crystal  space group  system  method  remark  result
non-crystalline InGaZnO4  -  O atom (bonded to 1 In and 2 Ga; 3.14 Å from the defect) at an O vacancy holding one H (charge -1; as H on metal; the missing O was bonded to 1 In, 2 Ga and 1 Zn; nearest metals Zn at 1.9 Å, Ga at 1.9 Å, In at 2.5 Å, Ga at 2.9 Å and Ga at 3.1 Å)  HSE06 on r2SCAN geometries  such values missed their lab check; a learned potential made the glass; it may ionize in a larger cell; metals trap two of the electrons, and in HSE06 such forms are almost never as stable as charge +1; includes a lasting rearrangement of the glass  ¹⁷O NMR quadrupolar coupling parameter C_Q 5.96 MHz
amorphous mixed oxide of indium, gallium and zinc in the atomic proportions 2:1:2  -  O atom (bonded to 3 In; 3.60 Å from the defect) at two interstitial H from a split H2 (charge 0; as one H on metal and a hydroxyl; the metals nearest to either H are Zn at 1.6 Å, In at 2.7 Å, In at 2.8 Å, Zn at 2.8 Å and In at 3.1 Å)  DFT (r2SCAN)  such values missed their lab check; a learned potential made the glass  ¹⁷O NMR quadrupolar coupling parameter C_Q 3.07 MHz; electric field gradient asymmetry parameter 0.02
O_i near the a-HfO2/a-InGa3Zn2O8 interface  -  0.3 Å into the amorphous InGa3Zn2O8 from interface 1, bonded to 1 O + 2 Zn at charge +1, bonded to 2 Hf + 2 Zn at charge -2, Fermi level at the VBM of amorphous InGa3Zn2O8, against O2 molecules  HISS  one site in one model; includes a wider rearrangement of the stack; not checked against measurements  E_f (q = -1) 3.40 eV; E_f (q = -2) 5.46 eV
gaseous In(acac)3  -  name: tris(acetylacetonato)indium  G0W0@ωB97X-D3(BJ)//ωB97X-D3(BJ)  not checked against measurements  ionization energy of occupied level 26, counted from the highest, degenerate levels grouped 24.5 eV; ionization energy of occupied level 27, counted from the highest, degenerate levels grouped 31.2 eV
clean Si(111)-2×2 with adatoms  -  band of the Si-H stretch of SiH bonded to three Si (mixed with the antisymmetric Ge-H stretch of GeH3 bonded to Si; one mode per cell) at the reacting site after the step GeH4(g) → GeH3* + H* (at an adatom and the nearest rest atom (bare Si and bare Si)), 1.5 nm² cell  DFT-PBEsol  the product may have lower forms  bond length averaged over the stretching bonds 1.508 Å
hydroxylated α-cristobalite SiO2(101) (single silanols, 4.9 OH/nm²)  -  band of the umbrella of CH3 bonded to Si (3 modes per cell) at the reacting site before the step O-SiMe3* + WF6 → O-WF5* + SiMe3F (earlier: SiMe3(NMe2) binds at O-H and loses NMe2 as HNMe2), lateral cell size 1.6 nm²  r2SCAN+rVV10  not checked against measurements  out-of-plane IR intensity per cell 19 km/mol
ordered GeSe0.25S0.75  P-1  O replacing Se, alloy with ordered site occupancies  DD-RSH-CAM  -  d_min(O–Ge), q = 0 1.96 Å; off-centre displacement of the O atom at charge 0 0.64 Å
NW  Pm-3m  Ca hopping between interstitial positions  PBEsol on r2SCAN geometries  not checked against measurements  barrier to long-range 3D migration 6.80 eV; highest saddle-point energy along the Ca diffusion path relative to bulk Ca 7.15 eV